Computed values

Q: What does RPBE on rescaled PBEsol geometries give for molybdenum as a solute on the (111) face of iridium in No. 225 (substitutional Mo in the Ir edge row of a close-packed step (type B, triangular microfacet), Mo–Mo spacing 8.1 Å along the step, unreconstructed vicinal (332) with 12.5 Å terraces)?
A: The magnetic moment on the Mo atom is 0.0 μB.